DD-RSH-CAM gives Ta_i in indium phosphide (InP) (remark: a lower state may be missing; spin-orbit coupling matters here, and is left out; less sure for a partly filled d or f shell; this method missed its lab check) a (2+/1+) thermodynamic transition level above the valence band edge of 1.37 eV and a (2+/1+) thermodynamic transition level below the conduction band edge of 0.08 eV.
DD-r²SCAN predicts that Os_Zr in monoclinic O2Zr (P21/c, monoclinic) (ground-state structure at each charge state q) (remark: not checked against measurements) has a (0/1−) thermodynamic transition level above the valence band edge of 3.95 eV, a pressure coefficient of the (0/-1) transition level relative to the valence band maximum of 14 meV/GPa and a rate of change with pressure of E_C − E_T for the (0/-1) level of -12 meV/GPa.
HSE06 ΔSCF on r²SCAN geometries gives Al on Hf's site next to interstitial H in monoclinic HfO2 (P21/c) (charge 0, atom: O with 3 Hf at 2.05 to 2.11 Å, 2.9 Å from the defect) (remark: such values missed their lab check) an O 1s BE shift referenced to the same crystallographic site in the pristine host of -0.66 eV and an O 1s binding energy minus its site-averaged value in the defect-free lattice of -0.40 eV.
r²SCAN+rVV10 predicts that SiH2(NHtBu)2 adsorbed on hydroxylated anatase TiO2(001), with 4.7 terminal OH per nm² (molecular adsorption, coverage 0.39 nm⁻²) (remark: the real surface's reconstruction is left out; at best metastable, as a reacted form is lower in r2SCAN+rVV10) has a total Bader charge summed over the adsorbate atoms, net of nuclear charge of 0.21 e and an adsorption-induced change in vacuum level, ΔE_vac of -0.61 eV.
r²SCAN+rVV10 gives SiH2Cl2 adsorbed on bare cubic TaN(100), distorted (coverage 0.65 per nm², intact) (remark: the thin slab distorts; the surface is metastable, as it has a lower form; at best metastable, as a reacted form is lower in r2SCAN+rVV10) a total Bader charge summed over the adsorbate atoms, net of nuclear charge of 0.04 e and a ΔWF on adsorption of 0.22 eV.
r²SCAN on r²SCAN+rVV10 geometries gives one Xe atom in SiN:H (amorphous, H content 20 at.%, model Si44N62H26) (single-cell bottleneck in a ring containing 6 silicon, 5 nitrogen and 1 hydrogen atoms, center-to-nearest-atom distance 0.79 Å in the pristine glass, closest approach 2.36 Å between Xe and H) (remark: not checked against measurements; the glass is a bond-switching model; bonds of the glass change) an activation energy of permeability (peak of the lowest-barrier path across the glass, gas-phase reference) of 7.26 eV and an overall diffusion barrier along the optimal minimum-energy path (MEP) through the glass, referenced to the lowest-energy site of 7.36 eV.
DFT-PBEsol predicts that Y-doped wurtzite Al0.75Sc0.25N with Y on 8.33% of cation sites ((0001) film, ε_xx = ε_yy = +3%, single SQS cell (Al32Sc12Y4N48)) (remark: the same calculation in r2SCAN+rVV10 missed its lab check) has a high-frequency dielectric constant perpendicular to the c axis of 5.56 and an ε_∞ parallel to c of 5.92.
HISS predicts that V_O near the a-HfO2/a-InGaZnO4 interface (2.0 Å into the amorphous InGaZnO4 from interface 2, total charge +2, reaction: H in the O vacancy + H on a nearby anion → the vacancy + H2) (remark: one path at one site in one model; an end point may not be fully relaxed; may include a change elsewhere in the stack; a higher saddle may be missing; not checked against measurements) has an activation energy for the reverse reaction, E_a,r of 0.87 eV.
DFT-PBEsol predicts that Mg-doped monoclinic Hf0.5Zr0.5O2 (P21/c) with Mg on 3.12% of cation sites and charge-compensating vacancies on 1.56% of O sites (ε_xx = ε_yy = -3% referred to the polar phase's (001) plane, this phase's own lowest-energy orientation, one SQS realization, Zr16Hf15MgO63) (remark: not checked against measurements) has a pseudocubic short-axis length of 4.882 Å, an intermediate edge length of the pseudocubic cell of 5.077 Å and a max(a_pc, b_pc, c_pc) of 5.404 Å.
LC-ωPBE + transition-state theory with a kT/h prefactor gives a threefold-coordinated Si atom with one dangling bond and three O neighbours, near the interface between SiO2 and Si0.75Ge0.25(001) strained to the Si lattice (3.6 Å into the amorphous SiO2 from interface 2, total charge 0, reaction: Si• + HF → Si-F + H) (remark: one path at one site in one model; the released atom ends up bonded, not free; not checked against measurements) a log10 of the ZPE-corrected forward rate constant in s⁻¹ at 125 °C of 1.6 and a log10 of the ZPE-corrected forward rate constant in s⁻¹ at 400 °C of 6.4.
B2GP-PLYP-D3(BJ)//ωB97X-D3(BJ) gives the dissociation of an isolated InHF molecule into InH and F⁻ upon capture of a free electron (remark: not checked against measurements) a thermochemical onset at 0 K of 0.20 eV.
ωB97M-V//ωB97X-D3(BJ) predicts that ReO2⁺ formation from gas-phase ReO2F (e⁻ + ReO2F → ReO2⁺ + F + 2e⁻) (remark: not checked against measurements; a ground state's spin is unsure) has a thermochemical onset at 0 K of 15.40 eV.